Computed values

Task: estimate the PET-OMat-S (machine-learned potential) result for tetragonal AgAl2AsSe2 (I-4m2).
Answer: Hill-averaged shear modulus GH 23.49 GPa, VRH Young's modulus 61.72 GPa, C11 95.32 GPa, C12 24.32 GPa, C13 44.56 GPa and C33 79.81 GPa

Q: What does r²SCAN give for rhombohedral PbTe2Zn (R-3m)?
A: The D(E) averaged from about 0.2 eV below to about 0.2 eV above EF is 0.111 states/eV per atom.

Task: estimate the SCAN result for tetragonal CMn2RuZn (P4/mmm) (in the Mn2CoZnC lattice).
Answer: magnetic moment per atom 1.28 Bohr magnetons per atom

Q: What does rev-vdW-DF2 give for monoclinic BiGaS (C2/m) (under biaxial strain of +1% in the (100) plane, other dimensions fixed)?
A: The strain energy Es is 0.744 meV per atom and the mean biaxial stress (tension positive) is 0.579 GPa.

Task: estimate the HSE result for tetragonal Ag4BrCl2I (I-4).
Answer: computed minimum direct band gap 2.582 eV and hole effective mass mh* harmonically averaged over directions 0.776 m₀

Q: What does r²SCAN give for tetragonal Mn2PdZr3 (P4/mmm)?
A: The ΔEf is -0.20 eV atom⁻¹.

Q: What does r²SCAN give for orthorhombic Al2CoCu2Nb (Pmma) (+2% [010] uniaxial strain, lateral dimensions fixed)?
A: The D(E) averaged from about 0.4 eV below to about 0.4 eV above EF is 0.555 states/eV per atom, the strain energy Es is 3.464 meV per atom and the uniaxial stress (tension positive) is 3.833 GPa.

Q: What does r2SCAN+D4 give for tetragonal Al4As2GaSb3 (I-4m2)?
A: The ΔEf is -0.31 eV atom⁻¹.